{"formula": "niobium nitride (Nb3N2)", "sg": "Immm", "xc": "rev-vdW-DF2", "magnetic moment [μB/atom]": 0.00}
{"formula": "cadmium tin iodide (CdSnI4)", "sg": "R-3m", "xc": "HSE06", "assured density-of-states mass of the holes in HSE06 [mₑ]": 2.56, "mean hole mass within the layers in HSE06 [mₑ]": 1.874}